1. CF4 adsorbed on TiN(111) terminated by a complete O layer on the sites of the next N layer, coverage 1.08 × 10¹⁴ cm⁻², molecular state: r2SCAN+rVV10 (remark: an idealized termination) deformation energy of the surface 0.00 eV, deformation energy of the adsorbate 0.00 eV, interaction energy of the deformed adsorbate and surface -0.24 eV, nonlocal dispersion term of the adsorption energy -0.18 eV, zero-point energy change on adsorption 0.01 eV, highest harmonic wavenumber of the adsorbate 1240 cm-1
2. MoCl5 adsorbed on Si(111), with one CH3 on each top Si atom, coverage 0.87 per nm², intact: r2SCAN+rVV10 (remark: the gap nearly closes, so it's sensitive to the cell and method) deformation energy of the surface 0.03 eV, deformation energy of the adsorbate 0.08 eV, interaction energy of the deformed adsorbate and surface -0.98 eV, nonlocal dispersion term of the adsorption energy -0.31 eV, zero-point energy change on adsorption 0.01 eV, highest harmonic wavenumber of the adsorbate 450 cm-1
3. trisilylamine adsorbed on bare anatase TiO2(101), coverage 0.86 × 10¹⁴ cm⁻², molecular state: r2SCAN+rVV10 (remark: at best metastable, as a reacted form is lower in r2SCAN+rVV10) deformation energy of the surface 0.05 eV, deformation energy of the adsorbate 0.12 eV, interaction energy of the deformed adsorbate and surface -1.09 eV, nonlocal dispersion term of the adsorption energy -0.43 eV
4. pyrrole adsorbed on bare NiSi(010), in the setting Pnma, whose b is the shortest axis, coverage 0.89 per nm², intact: r2SCAN+rVV10 (remark: the thin slab distorts; the surface is metastable, as it has a lower form) deformation energy of the surface 0.64 eV, deformation energy of the adsorbate 3.80 eV, interaction energy of the deformed adsorbate and surface -6.29 eV, nonlocal dispersion term of the adsorption energy -0.50 eV
5. MeSH adsorbed on amorphous Si3N4 with 4.3 NH2 and 4.3 NH per nm², coverage 0.86 per nm², intact: r2SCAN+rVV10 (remark: one small patch, and a learned potential made the glass; the surface is metastable, as it has a lower form) deformation energy of the surface 0.03 eV, deformation energy of the adsorbate 0.02 eV, interaction energy of the deformed adsorbate and surface -0.66 eV, nonlocal dispersion term of the adsorption energy -0.24 eV, zero-point energy change on adsorption 0.03 eV, highest harmonic wavenumber of the adsorbate 3131 cm-1
6. CF4 adsorbed on bare amorphous InGaZnO4, coverage 0.86 per nm², intact: r2SCAN+rVV10 (remark: one small patch, and a learned potential made the glass) deformation energy of the surface 0.00 eV, deformation energy of the adsorbate 0.01 eV, interaction energy of the deformed adsorbate and surface -0.49 eV, nonlocal dispersion term of the adsorption energy -0.26 eV, zero-point energy change on adsorption 0.02 eV, highest harmonic wavenumber of the adsorbate 1269 cm-1
7. methyl alcohol adsorbed on a bare (110)-oriented InP substrate, coverage 0.68 × 10¹⁴ cm⁻², molecular state: r2SCAN+rVV10 deformation energy of the surface 0.08 eV, deformation energy of the adsorbate 0.03 eV, interaction energy of the deformed adsorbate and surface -1.13 eV, nonlocal dispersion term of the adsorption energy -0.16 eV, zero-point energy change on adsorption 0.04 eV, highest harmonic wavenumber of the adsorbate 3486 cm-1
8. MeSH adsorbed on bare β-Mo2N(001), coverage 0.69 × 10¹⁴ cm⁻², molecular state: r2SCAN+rVV10 (remark: the surface is metastable, as it has a lower form; at best metastable, as a reacted form is lower in r2SCAN+rVV10) deformation energy of the surface 0.13 eV, deformation energy of the adsorbate 0.01 eV, interaction energy of the deformed adsorbate and surface -1.44 eV, nonlocal dispersion term of the adsorption energy -0.29 eV, zero-point energy change on adsorption 0.04 eV, highest harmonic wavenumber of the adsorbate 3132 cm-1
9. hexafluoroacetylacetone (enol) adsorbed on a free monolayer of MoS2, with one top S in 16 missing, coverage 0.72 × 10¹⁴ cm⁻², molecular state: r2SCAN+rVV10 deformation energy of the surface 0.00 eV, deformation energy of the adsorbate 0.01 eV, interaction energy of the deformed adsorbate and surface -0.62 eV, nonlocal dispersion term of the adsorption energy -0.46 eV
10. SnCl4 on an otherwise clean Ir(111) surface, coverage 0.98 × 10¹⁴ cm⁻², molecular state: r2SCAN+rVV10 (remark: partly dissociated, with a bond stretched by over 18%; at best metastable, as a reacted form is lower in r2SCAN+rVV10) deformation energy of the surface 0.21 eV, deformation energy of the adsorbate 5.83 eV, interaction energy of the deformed adsorbate and surface -9.24 eV, nonlocal dispersion term of the adsorption energy -0.91 eV, zero-point energy change on adsorption 0.00 eV, highest harmonic wavenumber of the adsorbate 281 cm-1
11. Cl2 adsorbed on bare α-quartz SiO2(0001), closed by siloxane bridges, coverage 0.70 per nm², intact: r2SCAN+rVV10 deformation energy of the surface 0.00 eV, deformation energy of the adsorbate 0.00 eV, interaction energy of the deformed adsorbate and surface -0.20 eV, nonlocal dispersion term of the adsorption energy -0.14 eV, zero-point energy change on adsorption 0.01 eV, highest harmonic wavenumber of the adsorbate 555 cm-1
12. 1,4-di-tert-butyl-1,4-diazabutadiene adsorbed on hydroxylated α-Al2O3(0001), with 15.3 bridging OH per nm², coverage 0.73 × 10¹⁴ cm⁻², molecular state: r2SCAN+rVV10 deformation energy of the surface 0.04 eV, deformation energy of the adsorbate 0.09 eV, interaction energy of the deformed adsorbate and surface -1.01 eV, nonlocal dispersion term of the adsorption energy -0.59 eV
13. atomic F adsorbed on bare GaP(110), coverage 0.80 per nm²: r2SCAN+rVV10 deformation energy of the surface 0.99 eV, interaction energy of the deformed adsorbate and surface -4.66 eV, nonlocal dispersion term of the adsorption energy -0.05 eV, zero-point energy change on adsorption 0.05 eV, highest harmonic wavenumber of the adsorbate 629 cm-1
14. SiCl4 on an initially clean (110) surface of RuAl, coverage 1.00 × 10¹⁴ cm⁻², molecular state: r2SCAN+rVV10 (remark: at best metastable, as a reacted form is lower in r2SCAN+rVV10) deformation energy of the surface 0.07 eV, deformation energy of the adsorbate 0.02 eV, interaction energy of the deformed adsorbate and surface -0.96 eV, nonlocal dispersion term of the adsorption energy -0.45 eV, zero-point energy change on adsorption 0.01 eV, highest harmonic wavenumber of the adsorbate 616 cm-1
15. O atom adsorbed on the clean Nb(110) surface, adsorbate density 0.81 nm^-2: r2SCAN+rVV10 deformation energy of the surface 0.28 eV, interaction energy of the deformed adsorbate and surface -8.27 eV, nonlocal dispersion term of the adsorption energy -0.08 eV, zero-point energy change on adsorption 0.07 eV, highest harmonic wavenumber of the adsorbate 501 cm-1
16. SiH4 on OH/H-terminated Ge(100)-(2×1), one of each per dimer, with the OH groups all on one side of the dimer row, coverage 0.78 × 10¹⁴ cm⁻², molecular state: r2SCAN+rVV10 deformation energy of the surface 0.01 eV, deformation energy of the adsorbate 0.01 eV, interaction energy of the deformed adsorbate and surface -0.33 eV, nonlocal dispersion term of the adsorption energy -0.17 eV, zero-point energy change on adsorption 0.05 eV, highest harmonic wavenumber of the adsorbate 2254 cm-1
17. HfCp2Me2 adsorbed on Ru(0001), with a quarter layer of O in hcp hollows (2×2), coverage 0.99 × 10¹⁴ cm⁻², molecular state: r2SCAN+rVV10 (remark: at best metastable, as a reacted form is lower in r2SCAN+rVV10) deformation energy of the surface 0.04 eV, deformation energy of the adsorbate 1.32 eV, interaction energy of the deformed adsorbate and surface -3.09 eV, nonlocal dispersion term of the adsorption energy -0.80 eV
18. hexafluoroacetylacetone (enol) adsorbed on hydroxylated bixbyite Y2O3(111), with 3.1 bridging OH per nm², coverage 0.52 × 10¹⁴ cm⁻², molecular state: r2SCAN+rVV10 (remark: at best metastable, as a reacted form is lower in r2SCAN+rVV10) deformation energy of the surface 1.57 eV, deformation energy of the adsorbate 2.29 eV, interaction energy of the deformed adsorbate and surface -6.51 eV, nonlocal dispersion term of the adsorption energy -0.64 eV
19. AlMe2(OiPr) adsorbed on bare monoclinic HfO2(-111), coverage 0.76 × 10¹⁴ cm⁻², molecular state: r2SCAN+rVV10 deformation energy of the surface 0.96 eV, deformation energy of the adsorbate 1.16 eV, interaction energy of the deformed adsorbate and surface -5.63 eV, nonlocal dispersion term of the adsorption energy -0.65 eV
20. EtSH adsorbed on bare Si0.5Ge0.5(100), with buckled dimers (p(2×2)), coverage 0.82 × 10¹⁴ cm⁻², molecular state: r2SCAN+rVV10 (remark: one random arrangement of the alloy) deformation energy of the surface 0.19 eV, deformation energy of the adsorbate 0.03 eV, interaction energy of the deformed adsorbate and surface -1.63 eV, nonlocal dispersion term of the adsorption energy -0.28 eV
21. EtOH adsorbed on bare Ta(110), coverage 0.81 per nm², intact: r2SCAN+rVV10 (remark: at best metastable, as a reacted form is lower in r2SCAN+rVV10) deformation energy of the surface 0.11 eV, deformation energy of the adsorbate 0.09 eV, interaction energy of the deformed adsorbate and surface -1.44 eV, nonlocal dispersion term of the adsorption energy -0.31 eV
22. HCOOH adsorbed on bare AlN(10-10), coverage 1.08 per nm², intact: r2SCAN+rVV10 (remark: at best metastable, as a reacted form is lower in r2SCAN+rVV10) deformation energy of the surface 0.64 eV, deformation energy of the adsorbate 2.50 eV, interaction energy of the deformed adsorbate and surface -5.62 eV, nonlocal dispersion term of the adsorption energy -0.23 eV, zero-point energy change on adsorption 0.09 eV, highest harmonic wavenumber of the adsorbate 3485 cm-1
23. HCl on a (2×1)-O overlayer at threefold hollows on W(110), θ_O = 1/2 ML, coverage 0.88 × 10¹⁴ cm⁻², molecular state: r2SCAN+rVV10 (remark: at best metastable, as a reacted form is lower in r2SCAN+rVV10) deformation energy of the surface 0.02 eV, deformation energy of the adsorbate 0.01 eV, interaction energy of the deformed adsorbate and surface -0.38 eV, nonlocal dispersion term of the adsorption energy -0.17 eV, zero-point energy change on adsorption 0.04 eV, highest harmonic wavenumber of the adsorbate 2675 cm-1
24. benzotriazole adsorbed on 4H-SiC(0001), with one OH on each top Si atom, coverage 1.02 × 10¹⁴ cm⁻², molecular state: r2SCAN+rVV10 (remark: an idealized termination) deformation energy of the surface 0.21 eV, deformation energy of the adsorbate 0.06 eV, interaction energy of the deformed adsorbate and surface -0.96 eV, nonlocal dispersion term of the adsorption energy -0.38 eV
25. MoF6 on an initially clean (110) surface of NiAl, coverage 1.08 × 10¹⁴ cm⁻², molecular state: r2SCAN+rVV10 (remark: partly dissociated, with a bond stretched by over 18%) deformation energy of the surface 0.55 eV, deformation energy of the adsorbate 6.02 eV, interaction energy of the deformed adsorbate and surface -9.80 eV, nonlocal dispersion term of the adsorption energy -0.45 eV
26. RuCpEt(CO)2 adsorbed on bare Cu(111), coverage 1.14 × 10¹⁴ cm⁻², molecular state: r2SCAN+rVV10 deformation energy of the surface 0.01 eV, deformation energy of the adsorbate 0.03 eV, interaction energy of the deformed adsorbate and surface -0.85 eV, nonlocal dispersion term of the adsorption energy -0.59 eV
27. Mo(CO)6 on a (2×1)-O overlayer at threefold hollows on Mo(110), θ_O = 1/2 ML, coverage 0.89 × 10¹⁴ cm⁻², molecular state: r2SCAN+rVV10 (remark: at best metastable, as a reacted form is lower in r2SCAN+rVV10) deformation energy of the surface 0.53 eV, deformation energy of the adsorbate 2.24 eV, interaction energy of the deformed adsorbate and surface -3.70 eV, nonlocal dispersion term of the adsorption energy -0.89 eV
28. aniline adsorbed on fluorinated wurtzite ZnO(10-10), with 11.9 F per nm², coverage 0.75 × 10¹⁴ cm⁻², molecular state: r2SCAN+rVV10 (remark: the surface is metastable, as it has a lower form; a bond of the surface opens) deformation energy of the surface 0.89 eV, deformation energy of the adsorbate 0.10 eV, interaction energy of the deformed adsorbate and surface -2.32 eV, nonlocal dispersion term of the adsorption energy -0.29 eV
29. NH(ads) on bare cubic-phase TaN(100), distorted, coverage 0.65 × 10¹⁴ cm⁻², molecular state: r2SCAN+rVV10 (remark: the thin slab distorts; the surface is metastable, as it has a lower form) deformation energy of the surface 1.87 eV, deformation energy of the adsorbate 0.03 eV, interaction energy of the deformed adsorbate and surface -7.10 eV, nonlocal dispersion term of the adsorption energy -0.06 eV, zero-point energy change on adsorption 0.17 eV, highest harmonic wavenumber of the adsorbate 3642 cm-1
30. TiCl4 on an initially clean (110) surface of IrO2, coverage 0.83 × 10¹⁴ cm⁻², molecular state: r2SCAN+rVV10 (remark: partly dissociated, with a bond stretched by over 18%; the thin slab distorts; at best metastable, as a reacted form is lower in r2SCAN+rVV10) deformation energy of the surface 1.22 eV, deformation energy of the adsorbate 2.68 eV, interaction energy of the deformed adsorbate and surface -6.09 eV, nonlocal dispersion term of the adsorption energy -0.64 eV, zero-point energy change on adsorption 0.02 eV, highest harmonic wavenumber of the adsorbate 500 cm-1
31. CH3COOH adsorbed on clean In0.5Ga0.5As(110), coverage 0.69 × 10¹⁴ cm⁻², molecular state: r2SCAN+rVV10 (remark: the alloy is an ordered stand-in) deformation energy of the surface 0.15 eV, deformation energy of the adsorbate 0.13 eV, interaction energy of the deformed adsorbate and surface -1.34 eV, nonlocal dispersion term of the adsorption energy -0.23 eV
32. O3 on the clean rutile SnO2(110) surface, coverage 0.78 × 10¹⁴ cm⁻², molecular state: r2SCAN+rVV10 deformation energy of the surface 0.83 eV, deformation energy of the adsorbate 0.56 eV, interaction energy of the deformed adsorbate and surface -2.61 eV, nonlocal dispersion term of the adsorption energy -0.24 eV, zero-point energy change on adsorption 0.06 eV, highest harmonic wavenumber of the adsorbate 1092 cm-1